First-principles data

According to HSE06, Ca3Al2O6 (tricalcium aluminate) (I4/mmm, No. 139) has a computed band gap of 4.21 eV. At the r²SCAN+rVV10 level, the (123) surface of MgBeSn2P4 (I-4) (remark: may be polar) shows a surface energy of 1.11 J/m². According to r²SCAN+rVV10, GePtS(010) (Pca2_1, No. 29) has an ionization potential of 5.87 eV. According to r2SCAN, CaTe3O8 (C2/c) has a lattice thermal conductivity in its best direction at 300 K by the Boltzmann equation in r2SCAN of 5.78 W/(m K). At the r²SCAN+rVV10, for one domain at 0 K level, MnSe4Zn3 (P-43m, No. 215) shows a size of the longitudinal piezoelectric coefficient d along c of 0.0 pC/N. According to r²SCAN+rVV10, Ba10Ge7O3 (P-6m2, No. 187) has a net moment of 0.00 μB per atom. According to r2SCAN, the (101) surface plane of strontianite (strontium carbonate) has a surface energy of 0.53 J/m². According to r²SCAN, of the electrons alone, at long wavelengths, Cd5OS4 (I-4m2, No. 119) has a birefringence of 0.026 and a refractive index of 2.387. At the r2SCAN level, LuMoO4 (P-1, No. 2) (window: 120 400) shows a scattering efficiency of the strongest Raman line between 120 and 400 cm⁻¹ of 451.9 10⁻⁹ per cm and steradian, a scattering efficiency of all the Raman lines between 120 and 400 cm⁻¹, longitudinal ones aside of 2341.6 10⁻⁹ per cm and steradian, a share of the strongest Raman line between 120 and 400 cm⁻¹ in the spectrum's area of 10 % and a highest vibration at Γ, without the longitudinal shift of 834 cm⁻¹. According to r²SCAN+D4, tetradymite-type Sb2SeTe2(0001) has a surface energy of 0.13 J/m². According to r2SCAN, SrBi3O6 (R-3) has a transmittance of daylight through a film 10 nm thick of 80 %, a plasmonic quality −ε1/ε2 at 633 nm of 0.00, a reflectance at 633 nm of 19 % and a contrast of the reflectance between polarisations at 633 nm of 4 points. According to r²SCAN+rVV10, the (11-21) surface of SrCl2·6H2O (P321) has a surface energy of 0.30 J/m². At the r2SCAN level, ScHfSi2 (Amm2) shows an energy of formation of -0.85 eV per atom. According to Boltzmann equation in the hybrid HSE06, As2CaO6 (P-31m, No. 162) (temperature: 300) has a mean lattice thermal conductivity at 300 K by the Boltzmann equation in HSE06 of 17.96 W/(m K), a lattice thermal conductivity in its worst direction at 300 K by the Boltzmann equation in HSE06 of 7.52 W/(m K), a ratio of the best direction's lattice thermal conductivity to the worst's at 300 K by the Boltzmann equation in HSE06 of 3.08, a mean width of the phonons, as a share of their frequency, at 300 K by the Boltzmann equation in HSE06 of 0.81 % and a share of the lattice thermal conductivity that is tunnelling between modes at 300 K by the Boltzmann equation in HSE06 of 1.81 %. According to Eliashberg theory (on r²SCAN's linear response, with PBEsol's spin-orbit correction), Hf3Sn (I4/mmm, No. 139) has a product of λ and the phonons' mean square energy in r2SCAN, with any correction for spin-orbit coupling of 67 meV² and a logarithmic mean energy of the phonons that couple in r2SCAN, with any correction for spin-orbit coupling of 12.1 meV. At the r²SCAN+D4 level, orthorhombic GeS (Pnma) shows a density of 4.09 g/cm³ and an energy above competing phases of 16 meV/atom. Measurements on it find a density of 4.2 g/cm³ (orthorhombic, B16 type). According to r2SCAN, the (001) surface of VMn2B4 (Immm) has a surface energy of 2.39 J/m². At the PBEsol, for the best-conducting or the mean polarisation level, Ca3Ni2Sn7 (Cmmm, No. 65) (wavelength: 555, thickness: 200) (remark: above a zero of ε1 at 2.09 eV that is too damped to count) shows an energy of the lowest plasmon for the best-conducting or the mean polarisation of 13.54 eV. According to the Bethe-Salpeter equation for an X-ray absorption spectrum (on r²SCAN's bands), Hg3BeTe4 (P-43m) has a cross-section at the first peak of the Be K edge by the Bethe-Salpeter equation of 7.10 Mb. At the r2SCAN level, Al5In3O12 (Ia-3d, No. 230) shows a computed Kane energy of the transition across the least direct gap of 0.00 eV. At the G0W0 with the Bethe-Salpeter equation (from r²SCAN) level, scheelite-type calcium selenate shows a computed optical gap by G0W0 and the Bethe-Salpeter equation of 5.75 eV, an energy of the lowest direct exciton by G0W0 and the Bethe-Salpeter equation of 5.78 eV and a computed binding energy of the exciton that the optical gap counts of 1.25 eV. According to r2SCAN, the (110) surface of CuScSnS3 (Cmc21) has a surface energy of 0.46 J/m². At the r²SCAN, harmonic level, Ge8Ni7Pt (P-1, No. 2) shows a top of the phonon spectrum by r2SCAN of 281 cm⁻¹, a lowest phonon among the waves that double the cell (negative if imaginary) by r2SCAN of 51 cm⁻¹ and a ratio of the lowest phonon gap's upper edge to its lower by r2SCAN (1 if there is no gap) of 1.00. According to r²SCAN+rVV10, AgGaS4Sn (I-4, No. 82) has a lattice thermal conductivity along a at 300 K by the Boltzmann equation in r2SCAN of 2.56 W/(m K), a lattice thermal conductivity along b at 300 K by the Boltzmann equation in r2SCAN of 2.56 W/(m K), a lattice thermal conductivity along c at 300 K by the Boltzmann equation in r2SCAN of 2.63 W/(m K), a free path beyond which half of the heat is carried at 300 K by the Boltzmann equation in r2SCAN of 48.7 nm, a mean lattice thermal conductivity with one isotope of each element at 300 K by the Boltzmann equation in r2SCAN of 2.61 W/(m K) and a share of the heat-carrying phonons' scattering that is by four-phonon collisions at 300 K by the Boltzmann equation in r2SCAN of 24.4 %. According to HSE06, chalcopyrite ZGP (I-42d, No. 122) has a computed least direct gap of 2.02 eV. As measured, it has a smallest direct gap of 2.34 eV (chalcopyrite, 298 K, at Gamma). According to Boltzmann equation in r²SCAN, Fe2MgO6Pd (R3, No. 146) (temperature: 300) (remark: without scattering by spins) has a mean lattice thermal conductivity at 300 K by the Boltzmann equation in r2SCAN of 10.83 W/(m K), a lattice thermal conductivity in its worst direction at 300 K by the Boltzmann equation in r2SCAN of 10.44 W/(m K) and a ratio of the best direction's lattice thermal conductivity to the worst's at 300 K by the Boltzmann equation in r2SCAN of 1.06. According to r2SCAN, Ba10Bi4O3 (I4/mmm, No. 139) has a volume of 34.5 Å³ per atom. At the r²SCAN+DMFT at 600 K with no U on the anions and a fixed double counting level, O4Ti2V (C2/c, No. 15) (double counting: fixed, bands: r2scan, kelvin: 600, wavelength: 633) (remark: as a metal, which may be false) shows a paramagnet's gap in DMFT's optics of 0.0 eV, a reflectance at 633 nm by DMFT of 22 %, an absorption coefficient at 633 nm by DMFT of 24.2 per μm, a weight of the conductivity under 0.5 eV by DMFT, as a share of the bands' of 42 %, a solar absorptance of a metal's flat surface by DMFT of 70 % and a daylight transmittance of a metal's 10 nm film by DMFT of 72 %. According to HSE06, La6O12W (R-3, No. 148) has a computed least direct gap of 4.75 eV, a density of 6.64 g/cm³ and an energy above competing phases of -7 meV/atom. At the r2SCAN level, Au2GaNa (Pnma, No. 62) shows a net moment of 0.00 μB per atom. At the HSE06 (with r²SCAN's spin-orbit coupling added) level, MgSnTe4Tl2 (I-42m, No. 121) (gap: HSE06, wavelength: 589, thickness: 500) shows a computed band gap with spin-orbit coupling of 0.82 eV and a computed excess of the least direct gap over the band gap with spin-orbit coupling of 0.02 eV. At the r²SCAN+U level, Nd2CoPtO6 (P21/c) (remark: 4f moments left out) shows a net moment of 0.00 μB per atom.